Calculated properties

AlScCu2O4 [P-3m1] by PBE -> formation energy from the elements -2.14 eV atom⁻¹
ordered Ge0.75Si0.25 [P-4m2], +0.75% [100] uniaxial strain by PET-OMat-S (machine-learned potential) -> volume per atom 23.0 Å3/atom
SnGeSi5C5 [Cm] by r2SCAN -> distance from silicon to the closest atom in its first coordination shell 1.744 Å, first-shell Si bond distance (max.) 1.945 Å
ordered GaP0.6As0.2Sb0.2 [Cm] by PET-OMAD-S (machine-learned potential) -> Debye temperature from elastic constants 325.6 K
ordered InP0.875As0.125 [R3] by PBEsol -> calculated density 5.381 g/cc, mean nearest-neighbour distance 2.539 Å, unit-cell edge length a 10.19 Å, length of lattice vector c 12.46 Å, In-site bond length averaged over the 4 nearest neighbours 2.581 Å
TiRuO4 [Cmmm] by MACE-MPA-0 (machine-learned potential) -> volume per atom 10.9 Å3/atom
HfSi5N8 [Pm] by MACE-MPA-0 (machine-learned potential) -> K0 205 GPa
GeSi11 [Pmm2] by r2SCAN -> volume per atom 20.3 Å3/atom
CdHfSi2O7 [C2], -0.8% biaxial strain in the (100) plane by PET-OMat-S (machine-learned potential) -> volume per atom 12.5 Å3/atom
NaSbSeTe, nanosheet, uniaxially strained by +2.4% along a shortest lattice vector, transverse dimensions unchanged by rev-vdW-DF2 -> strain energy 3.009 meV per atom, uniaxial membrane stress (negative in compression) 1.885 N/m
BiSb3STe5 [R3m] by MACE-MPA-0+D3(BJ) (machine-learned potential) -> volume per atom 30.5 Å3/atom
BeO [P42/mnm], +1% biaxial strain in the (001) plane by Tersoff (force field) -> strain energy 2.582 meV per atom, mean biaxial stress (tension positive) 4.747 GPa
Nb5ZrN6 [C2/m] by PET-OMat-S (machine-learned potential) -> volume per atom 11.2 Å3/atom
Ti2AlRuO6 [R3] by PBEsol -> spin polarisation near the Fermi level 74.71 %, largest local magnetic moment (spin contribution) 0.350 Bohr magnetons
VTaTiSi6 [P2], +1% [010] uniaxial strain by PET-MAD-S 1.6 (machine-learned potential) -> volume per atom 13.6 Å3/atom
AlInO3 [R3m] by HSE06@PBE -> calculated E_gap 3.87 eV